DFT results

According to HSE06, Na2TeO4 (Pbcn) has a total magnetic moment per atom of 0.00 μB/atom.
According to r2SCAN+D4, Hf2Se3S3 (Pm) has a total magnetic moment per atom of 0.00 μB/atom.
According to r2SCAN, YSnGe (Cmcm) has a total magnetic moment per atom of 0.00 μB/atom.
At the r2SCAN level, TiIrZn (P-3m1) shows a total magnetic moment per atom of 0.00 μB/atom.
At the HSE06+D3 level, wurtzite HgTe shows a total magnetic moment per atom of 0.00 μB/atom.
At the r2SCAN level, HfTiAl (P6_3/mmc) shows a total magnetic moment per atom of 0.00 μB/atom.
At the r2SCAN level, MgCu2Ge2 (I4/mmm) shows a total magnetic moment per atom of 0.00 μB/atom.
At the r2SCAN level, NiZr2S4 (C2/m) shows a total magnetic moment per atom of 0.00 μB/atom.
According to r2SCAN, ScMoGe (P-62m) (remark: the magnetic order is undecided) has a total magnetic moment per atom of 0.26 μB/atom.
At the r2SCAN+U level, Ba2La2Co4O11 (Pmmm) shows a total magnetic moment per atom of 0.00 μB/atom.
According to r2SCAN, La2Ni15In11 (Cm) (remark: the magnetic order is undecided) has a total magnetic moment per atom of 0.04 μB/atom.
According to r2SCAN+rVV10, Hg3TeS2 (Imm2) has a total magnetic moment per atom of 0.00 μB/atom.
According to r2SCAN, LiGeAsTe (Pca2_1) has a total magnetic moment per atom of 0.00 μB/atom.
According to r2SCAN+rVV10, CaLa2Sb2 (P4/mbm) has a total magnetic moment per atom of 0.00 μB/atom.
According to r2SCAN+rVV10, perovskite CaPbO3 has a total magnetic moment per atom of 0.00 μB/atom.
At the r2SCAN level, Fe5(PO4)4 (P-1) shows a total magnetic moment per atom of 0.00 μB/atom.